First-principles data

MgxZn1−xSiAs2 (x = 0.5) (I-42d), random substitutional alloy by r2SCAN meta-GGA → mean first-shell distance R for Mg–As pairs 2.59 Å, mean first-shell distance R for Zn–As pairs 2.48 Å